## reaction Rh(CH2CHCHCH2)(Cp)* → Rh(cyclo[CCHCHCHCH])(CH2CHCHCH2)* + H* on Rh(111) precovered with 5.7 NH per nm², 1.57 nm² cell
harmonic transition-state theory on RPBE//rev-vdW-DF2 results
remark: may be too fast, as any rise to the separated fragments isn't counted
log10(reaction probability per collision from the gas) at 300 °C, site blocking by the layer ignored: -23.2

## MoCl₄(ads) → MoCl₃(ads) + Cl(ads) on Mo(321) at a CH₃ precoverage of 7.2 nm⁻², 1.11 nm² cell
harmonic transition-state theory on optB88-vdW//rev-vdW-DF2 results
remark: the same calculation in rev-vdW-DF2 missed its lab check on clean surfaces' barriers; the saddle has no imaginary mode on a rigid slab; the layer rearranges into a higher form than its reference, and a lower one may exist; the search may have missed a lower arrangement of the layer; may be too fast, as any rise to the separated fragments isn't counted
log10(reaction probability per collision from the gas) at 300 °C, site blocking by the layer ignored: 0.0

## conversion of adsorbed H₂O to adsorbed OH plus adsorbed hydrogen on Ru(0001) covered beforehand by 0.6 p-cymene per nm², 1.59 nm² cell, cymene: p-cymene
harmonic transition-state theory on r2SCAN+rVV10//rev-vdW-DF2 results
remark: the same calculation in rev-vdW-DF2 missed its lab check on clean surfaces' barriers; any barrier to entering the layer is left out
log10(reaction probability per collision from the gas) at 300 °C, site blocking by the layer ignored: -1.5

## Ir(CH₂CHCH₂)₃(ads) → Ir(CH₂CHCH₂)₂(CH₂CHCH)(ads) + H(ads) on Ir(111) at a CH₂CHCH₂ precoverage of 3.1 nm⁻², 1.61 nm² cell
harmonic transition-state theory on optB88-vdW//rev-vdW-DF2 results
remark: the same calculation in rev-vdW-DF2 missed its lab check on clean surfaces' barriers; the barrier may be far too high, as the path may not begin at the reactant's lowest pose; any barrier to entering the layer is left out; may be too fast, as any rise to the separated fragments isn't counted
log10(reaction probability per collision from the gas) at 300 °C, site blocking by the layer ignored: -2.6